Simulation summary

With r²SCAN+rVV10, we obtain for the TiN/AlN/TiN stack in short circuit ((0001)-oriented wurtzite film, N-terminated (111) electrodes) (8 cation planes thick, rock-salt TiN strained to fit the film, abrupt single-domain model, planes counted from the interface that the polarization points away from) (remark: not checked against measurements; an electrode reconstructed) an out-of-plane polar cation–anion displacement δ_z in cation plane 7 of 0.59 Å and an out-of-plane polar cation–anion displacement δ_z in cation plane 8 of 0.59 Å.
Calculations on a Zn atom (bonded to 4 O; to 6 O without the defect; 3.50 Å from the defect) at an O vacancy (charge +2; the missing O was bonded to 2 In, 1 Ga and 1 Zn; nearest metals In at 2.0 Å, Zn at 2.2 Å, Ga at 2.3 Å, In at 2.7 Å and Zn at 3.3 Å) in In-Ga-Zn oxide (amorphous, 1:3:6 metal atomic ratio) with LAK on r²SCAN geometries (remark: such values missed their lab check; a learned potential made the glass; includes a lasting rearrangement of the glass) yield a ⁶⁷Zn quadrupolar coupling constant C_Q of -21.2 MHz.
Calculations on Al in Fm-3m (under a constant hydrostatic pressure of 4 GPa, in tension along [111], other stresses relaxed, stress and strain counted from the hydrostatic state) with RPBE (remark: not checked against measurements; in r2SCAN an instability sets in before the peak) yield a theoretical tensile strength, taken at the first true-stress peak of 14.1 GPa and a nominal tensile strain at the stress maximum of 32.5 %.
Calculations on interstitial oxygen in amorphous indium gallium zinc oxide (In:Ga:Zn = 3:1:1) (at a site where it rests at charge 0 as a peroxide ion, with O bonded to In at 2.16 Å, In at 2.26 Å, In at 2.42 Å, and O bonded to In at 2.23 Å, In at 2.30 Å, In at 2.35 Å, Fermi level at the conduction band minimum, against ½O2) with HISS (remark: a learned potential made the glass; not checked against measurements, and a related check on crystals missed; one site in one model) yield a formation energy in charge state 0 of 0.58 eV and a formation energy in charge state -2 of -1.09 eV.
Calculations on a near-interface Ga vacancy with added H in an amorphous SiO2/amorphous InGaZnO4 stack (2.6 Å into the amorphous InGaZnO4 from interface 1) with r2SCAN meta-GGA (remark: one site in one model; includes a wider rearrangement of the stack; not checked against measurements) yield an E_b (positive if bound) vs. interstitial H 6.0 Å into amorphous InGaZnO4, E_F at mid-gap of amorphous InGaZnO4 of 0.88 eV and a binding energy (positive if bound) relative to interstitial H 6.0 Å into the amorphous InGaZnO4, Fermi level at the CBM of amorphous InGaZnO4 of 0.88 eV.
Calculations on Cu transport along the Σ9 (221) symmetric [1-10]-tilt grain boundary in face-centered cubic Au with GGA-PBEsol (remark: the same calculation in r2SCAN missed its lab check) yield an E_m of the substitutional Cu–Au vacancy pair along [1-10] of 0.33 eV, an E_m of the substitutional Cu–Au vacancy pair along [11-4] of 0.59 eV and an E_m(Cu_i) along [1-10], interstitial or interstitialcy of 0.54 eV.
Calculations on an O atom (bonded to 2 In, 1 Ga and 1 Zn; to 1 In, 1 Ga and 1 Zn without the defect; 3.36 Å from the defect) at interstitial H (charge -1; as a hydroxyl; nearest metals Zn at 2.6 Å, In at 2.6 Å, In at 2.7 Å, Ga at 3.0 Å and In at 3.4 Å) in a-InGaZnO4 (cooling rate 270 K/ps) with LAK on r²SCAN geometries (remark: such values missed their lab check; a learned potential made the glass; metals trap two of the electrons, and in HSE06 such forms are almost never as stable as charge +1) yield a ¹⁷O QCC (C_Q) of 1.12 MHz.
Calculations on the intermediate in the aqueous cleavage of the Si-O bond of Si(CH3)-O at a corner of the cage Si4O6, whose other corners bear H (a cluster model of a low-k organosilicate) by H3PO4 (3 further explicit waters, etchant at 1 mol/L, associative path; at this point: adduct) with B3LYP-D4/C-PCM yield a length of the Si–O bond to the leaving group of 1.709 Å.
Calculations on one H2O molecule on free-standing graphene with a six-atom hole (one ring) whose 6 rim atoms are replaced by N with r²SCAN+rVV10 (remark: r2SCAN+rVV10 missed its lab check on the few such cases measured; only a gas that has settled in a well meets a barrier) yield a ΔE_TS for permeation (vs. free gas) of -0.149 eV.
With rev-vdW-DF2, we obtain for Cl* on Al-terminated γ-TiAl(110) a change in zero-point energy upon adsorption of 0.02 eV, a net Bader charge of the adsorbate of -0.88 e, a Δφ on adsorption at 1.37 nm² per adsorbate of 0.15 eV and a highest harmonic wavenumber of the adsorbate of 215 cm-1.
With HSEsol, we obtain for an Al atom occupying a Si lattice site in low quartz (SiO2) (in its lowest form at each charge) (remark: the supercell may bias an open shell's anisotropy; not checked against measurements) a rate of change of the formation energy with equibiaxial tensile strain in (001), charge +1, Fermi level at the top of the valence band of -32 meV/%, a strain derivative of the defect formation energy for uniaxial stress along [100] (tensile strain positive), charge state +1, E_F at the VBM, minimum over defect orientations of -26 meV/% and a maximum strain derivative of the defect formation energy over orientations, uniaxial tension along [100], charge state +1, Fermi level at the VBM of 9 meV/%.
Calculations on a Ba atom occupying a Hf lattice site in monoclinic HfO2 in P21/c (in its lowest form at each charge) with DD-r²SCAN (remark: not checked against measurements) yield a lowest principal value of the elastic dipole tensor for q = -2, E_F = E_VBM (positive = expansive) of 16.8 eV, an intermediate principal double-force moment of the defect (elastic dipole, positive = expansive), charge -2, Fermi level at the top of the valence band of 27.6 eV and a largest principal elastic dipole component, q = -2, Fermi level referenced to and set at the VBM (positive sign for lattice dilation) of 38.8 eV.
Calculations on the band of the antisymmetric Hf-Cl stretch of Cl bonded to Hf (mixed with the motion of the slab's own bonds; one mode per cell) at the reacting site after the step N-H* + HfCl4 → N-HfCl3* + HCl on NH2/H-terminated Si(100)-(2×1) (one of each per dimer, all NH2 on the same side of the dimer row) (1.2 nm² cell) with r²SCAN+rVV10 (remark: the product may have lower forms; less sure, as it couples to atoms that were held) yield a harmonic vibrational frequency of 332 cm-1 and a harmonic vibrational frequency upon H-to-D isotopic substitution of 328 cm-1.
Calculations on the gas-phase ion-pair formation e⁻ + InH2(hmds) → InH(hmds)⁺ + H⁻ + e⁻ (hmds: bis(trimethylsilyl)amido) with r²SCAN-D4//ωB97X-D3(BJ) (remark: not checked against measurements) yield a thermodynamic threshold energy at 0 K of 8.09 eV.
Calculations on interstitial Al in amorphous Y2O3 (charge +1, Fermi level at mid-gap, mean over cells' lowest sites) with HSE06 on r²SCAN geometries (remark: not checked against measurements; a learned potential made the glass; charge or spin leaves the guest in some cells; the glass settled further in some cells) yield an E_sol (ref. free Al atom) of -4.60 eV.
With transition-state theory on r²SCAN+rVV10, we obtain for the reaction C6H6N* + H2 → aniline + H* at a full inhibitor layer of aniline (bound by aniline + OH* → C6H6N* + H2O; 2.7 per nm²) on amorphous TiO2 with 4.1 OH/nm² (1.46 nm² cell, gas at 10 Pa) (remark: this method missed its lab check on layers' densities and losses; one patch of a glass that a learned potential made) an Arrhenius activation energy E_a with the adsorbed state as initial state, T = 250 °C of 1.10 eV, a log10(ν / s⁻¹) of the reaction out of the adsorbed state at 250 °C of 10.5, a log10 k_fwd (k_fwd in s⁻¹, adsorbed reactant) at 250 °C of -0.2, a log10 k_r (reverse reaction, k_r in s⁻¹) at 250 °C of 7.3, an E_A (Arrhenius) for volatile product desorption at 250 °C of 1.08 eV and a log10 of the product desorption prefactor in s⁻¹ (250 °C) of 17.9.